Simulation summary

formula  symmetry  case  functional  remark  surface energy σ [J/m²]
In4 Pd17 Se4  #87  (210) slab  r2SCAN meta-GGA  -  0.97
Cu1 Pd5 Te8  #216  (111) slab  r2SCAN meta-GGA  -  0.39
Ca4Al6O12S  I-43m  (100) surface  r2SCAN meta-GGA  perhaps lowered by a distortion  1.62
Cd1 In1 Li1 Se3  #8  (51-2) slab  r2SCAN+rVV10  -  0.53
C1 Ga3 N3 Si1  #6  (010) slab  r2SCAN meta-GGA  -  2.21
Ba3 In1 N1  #221  (221) slab  r2SCAN meta-GGA  -  0.33
Cs2(NO2)(NO3)  Ima2  (010) surface  r2SCAN meta-GGA  -  0.15
TaCo4Al3  I4/mmm  (114) surface  r2SCAN meta-GGA  -  2.45
CuCdAlTe3  I-42d  (001) surface  r2SCAN+rVV10  -  0.55
Mn2TiO4  P4322  (210) surface  r2SCAN+U  -  1.18
LiGeBO4  I-4  (211) surface  r2SCAN meta-GGA  may be polar  1.51
Ga1 Ge1 In1 Y2  #26  (001) slab  r2SCAN meta-GGA  -  1.17
BeZnSi2As4  I-4  (121) surface  r2SCAN+rVV10  -  1.12
Sc4AuGa3  P4/mmm  (001) surface  r2SCAN+rVV10  -  1.71
B2 Nb3  #127  (101) slab  DFT (PBEsol)  -  3.51
Cu8 Ga1 In7 S8 Se8  #5  (100) slab  r2SCAN meta-GGA  -  0.46